Calculated properties

Task: estimate the HSE06 result for the Sc-Ca pair (ScGa–CaGa) in α-GaN (charge 0, spin 1/2, about C1 symmetry, nucleus: N with 4 Ga at 1.92 to 1.96 Å, 2.88 Å from the atom with the most spin).
Answer: isotropic part of the nitrogen-14 hyperfine tensor 4.00 MHz, nitrogen-14 anisotropic hyperfine parameter (A∥ − a)/2 3.39 MHz, ¹⁴N NQCC 0.23 MHz, EFG asymmetry (Vxx − Vyy)/Vzz 0.56, spin-up minus spin-down electron count in the atom's Voronoi cell 0.060 electrons and integrated s spin density inside the atomic PAW sphere 0.002 electrons

Task: estimate the HSE06 result for the S-N pair (SSi–NSi) in diamond cubic Si (space group Fd-3m) (charge 0, spin 1/2, about C3v symmetry, nucleus: N with 3 Si at 1.83 Å, part of the defect, 4.48 Å from the atom with the most spin) (remark: the cell is far too small for this state; sensitive to the k-mesh).
Answer: isotropic part of the nitrogen-14 hyperfine tensor 22.5 MHz, nitrogen-14 anisotropic hyperfine parameter (A∥ − a)/2 0.35 MHz, ¹⁴N NQCC -3.46 MHz, EFG asymmetry (Vxx − Vyy)/Vzz 0.00, spin-up minus spin-down electron count in the atom's Voronoi cell 0.014 electrons and integrated s spin density inside the atomic PAW sphere 0.007 electrons

Task: estimate the r2SCAN on HSE06 geometries result for the Y-N pair (YLa–NO) in hexagonal La2O3 (space group P-3m1) (charge 0, spin 1/2, on the O site with 6 La at a mean 2.73 Å, about Cs symmetry, nucleus: N with 1 Y at 2.69 Å, 5 La at 2.71 to 2.87 Å and 2 O at 3.05 Å, part of the defect and with the most spin) (remark: in a test radical the isotropic part was over 25% off the all-electron value).
Answer: isotropic part of the nitrogen-14 hyperfine tensor 38.2 MHz and nitrogen-14 anisotropic hyperfine parameter (A∥ − a)/2 36.0 MHz

Task: estimate the PBEsol on HSE06 geometries result for the Si-Si pair (SiB–SiB) in cubic BN (charge +1, spin 1/2, about C2v symmetry, nucleus: N with 4 B at 1.53 to 1.57 Å, 3.92 Å from the atom with the most spin, mean of 2 alike).
Answer: isotropic part of the nitrogen-14 hyperfine tensor 8.87 MHz, nitrogen-14 anisotropic hyperfine parameter (A∥ − a)/2 0.25 MHz, ¹⁴N NQCC -0.25 MHz and spin-up minus spin-down electron count in the atom's Voronoi cell 0.006 electrons

Q: What does HSE06 give for Pt at the Al position (PtAl) in wurtzite AlN (charge -2, spin 1/2, about C1 symmetry, nucleus: N with 3 Al at 1.81 to 1.85 Å and 1 Pt at 2.17 Å, 2.17 Å from the atom with the most spin)?
A: The isotropic part of the nitrogen-14 hyperfine tensor is 12.8 MHz, the nitrogen-14 anisotropic hyperfine parameter (A∥ − a)/2 is 5.09 MHz, the ¹⁴N NQCC is 2.00 MHz, the EFG asymmetry (Vxx − Vyy)/Vzz is 0.05, the spin-up minus spin-down electron count in the atom's Voronoi cell is 0.097 electrons and the integrated s spin density inside the atomic PAW sphere is 0.005 electrons.

Task: estimate the HSE06 result for Ta on Hf's site next to interstitial N in monoclinic HfO2 (space group P21/c) (charge -3, spin 1/2, about C1 symmetry, nucleus: N with 1 Ta at 2.10 Å, 3 Hf at 2.12 to 2.23 Å and 1 O at 2.38 Å, part of the defect, 2.1 Å from the atom with the most spin).
Answer: isotropic part of the nitrogen-14 hyperfine tensor -2.86 MHz, nitrogen-14 anisotropic hyperfine parameter (A∥ − a)/2 1.54 MHz, spin-up minus spin-down electron count in the atom's Voronoi cell 0.033 electrons, integrated s spin density inside the atomic PAW sphere -0.001 electrons and PAW-sphere p spin population of the atom -0.002 electrons

Task: estimate the HSE06 result for C on N's site next to Mg on Si's site in β-Si3N4 (space group P63/m) (charge 0, spin 1/2, on the N site with 3 Si at a mean 1.73 Å, about C1 symmetry, nucleus: N with 3 Si at 1.73 to 1.74 Å, 2.75 Å from the atom with the most spin).
Answer: isotropic part of the nitrogen-14 hyperfine tensor 9.98 MHz, nitrogen-14 anisotropic hyperfine parameter (A∥ − a)/2 2.93 MHz, ¹⁴N NQCC -2.15 MHz, EFG asymmetry (Vxx − Vyy)/Vzz 0.11, spin-up minus spin-down electron count in the atom's Voronoi cell 0.052 electrons and integrated s spin density inside the atomic PAW sphere 0.004 electrons

Q: What does HSE06 give for the F-F pair (FO–FO) in sinoite (Si2N2O) (charge -1, spin 1/2, about Cs symmetry, nucleus: N with 3 Si at 1.72 to 1.77 Å, 1.77 Å from the atom with the most spin, mean of 2 alike) (remark: this charge is never the stable one)?
A: The isotropic part of the nitrogen-14 hyperfine tensor is 17.8 MHz, the nitrogen-14 anisotropic hyperfine parameter (A∥ − a)/2 is 1.68 MHz, the ¹⁴N NQCC is -2.49 MHz, the EFG asymmetry (Vxx − Vyy)/Vzz is 0.23, the spin-up minus spin-down electron count in the atom's Voronoi cell is 0.041 electrons and the integrated s spin density inside the atomic PAW sphere is 0.006 electrons.

Q: What does DD-PBE0 on HSE06 geometries give for the N-Mg pair (NO–MgZr) in m-ZrO2 (charge +2, spin 1/2, on the O site with 3 Zr at a mean 2.09 Å, about C1 symmetry, nucleus: N with 2 O at 1.31 to 1.36 Å, 1 Mg at 2.03 Å and 1 Zr at 2.63 Å, part of the defect and with the most spin)?
A: The isotropic part of the nitrogen-14 hyperfine tensor is 25.8 MHz, the nitrogen-14 anisotropic hyperfine parameter (A∥ − a)/2 is 33.5 MHz, the ¹⁴N NQCC is 4.79 MHz and the spin-up minus spin-down electron count in the atom's Voronoi cell is 0.545 electrons.

Q: What does r2SCAN on HSE06 geometries give for the N-Ga pair (NO–GaIn) in bixbyite In2O3 (space group Ia-3) (charge +3, spin 1, on the In site with 6 O at a mean 2.19 Å, about C1 symmetry, nucleus: N with 1 O at 1.25 Å and 1 Ga at 2.06 Å, part of the defect and with the most spin) (remark: the ground state is unsure; in a test radical the isotropic part was over 25% off the all-electron value)?
A: The isotropic part of the nitrogen-14 hyperfine tensor is 34.2 MHz and the nitrogen-14 anisotropic hyperfine parameter (A∥ − a)/2 is -16.2 MHz.

Q: What does DD-PBE0 on HSE06 geometries give for N on O's site next to Y on Zr's site in HfZrO4 (space group Pc) (polar orthorhombic phase, Hf and Zr in alternate (001) planes, charge +3, spin 1/2, on the O site with 1 Hf and 2 Zr at a mean 2.11 Å, about C1 symmetry, nucleus: N with 2 O at 1.33 to 1.35 Å, 2 Hf at 2.25 to 2.72 Å and 1 Y at 2.35 Å, part of the defect and with the most spin)?
A: The isotropic part of the nitrogen-14 hyperfine tensor is 27.8 MHz, the nitrogen-14 anisotropic hyperfine parameter (A∥ − a)/2 is 33.6 MHz, the ¹⁴N NQCC is 4.83 MHz and the spin-up minus spin-down electron count in the atom's Voronoi cell is 0.536 electrons.

Q: What does DD-PBE0 on HSE06 geometries give for the Cu-N pair (Cu_{i}–N_{O}) in alpha-Al2O3 (charge -1, spin 1/2, about C1 symmetry, nucleus: N with 4 Al at 1.86 to 2.01 Å and 1 Cu at 1.93 Å, part of the defect, 3.79 Å from the atom with the most spin) (remark: this charge is never the stable one)?
A: The isotropic part of the nitrogen-14 hyperfine tensor is 3.67 MHz, the nitrogen-14 anisotropic hyperfine parameter (A∥ − a)/2 is 0.60 MHz, the ¹⁴N NQCC is -0.53 MHz and the spin-up minus spin-down electron count in the atom's Voronoi cell is 0.006 electrons.

Task: estimate the HSE06 result for B on Mg's site next to N on O's site in MgO (space group Fm-3m) (charge +1, spin 1/2, about Cs symmetry, nucleus: N with 1 B at 1.44 Å and 5 Mg at 2.23 to 2.50 Å, part of the defect and with the most spin) (remark: this charge is never the stable one).
Answer: isotropic part of the nitrogen-14 hyperfine tensor 19.2 MHz, nitrogen-14 anisotropic hyperfine parameter (A∥ − a)/2 36.4 MHz, ¹⁴N NQCC 5.37 MHz, EFG asymmetry (Vxx − Vyy)/Vzz 0.29, spin-up minus spin-down electron count in the atom's Voronoi cell 0.756 electrons and integrated s spin density inside the atomic PAW sphere 0.017 electrons

Q: What does r2SCAN on HSE06 geometries give for the vacancy-N pair (VGa–NP) in cubic GaP (charge -1, spin 1, about C3v symmetry, nucleus: N with 3 Ga at 1.91 Å, part of the defect, 4.12 Å from the atom with the most spin) (remark: in a test radical the isotropic part was over 25% off the all-electron value)?
A: The isotropic part of the nitrogen-14 hyperfine tensor is -0.18 MHz and the nitrogen-14 anisotropic hyperfine parameter (A∥ − a)/2 is -0.02 MHz.